Computed values

At the DFT-HSE06 level, InAl3BP5 (space group R3m) (on the lattice of InAl3BAs5) shows a calculated band gap of 0.89 eV.
At the HSE12s level, MgZrZn (space group P4/nmm, tetragonal) shows a calculated band gap of 0.00 eV.
At the MN12-SX level, LiZnSBr (space group P3m1, trigonal) shows a calculated band gap of 3.55 eV.
According to vdW-DF3-opt2, B4PAsSb2 (space group Amm2, orthorhombic) (+0.75% (010) biaxial strain) has a calculated band gap of 0.70 eV.